Crystal	Space group	Functional	Calculated band gap [eV]
H4Si	C2/c	HSE06+D3(BJ)	7.2